Computed values

Task: estimate the r2SCAN meta-GGA result for a Ga atom (bonded to 5 O; 3.63 Å from the defect) at an O vacancy (charge +2; the missing O was bonded to 2 Ga; nearest metals Ga at 2.4 Å, Ga at 2.7 Å, Ga at 3.0 Å, Ga at 3.3 Å and Ga at 3.5 Å) in amorphous Ga$_2$O$_3$ (a-Ga$_2$O$_3$) (remark: not checked against measurements; a learned potential made the glass; without the cell's charged background, about 0.2 eV higher per unit of positive charge; with the core hole its sign may differ).
Answer: initial-state Ga 1s binding-energy shift (relative to its element's mean in the defect-free film) 0.46 eV and initial-state Ga 1s binding-energy shift (relative to the same atom without the defect) 0.70 eV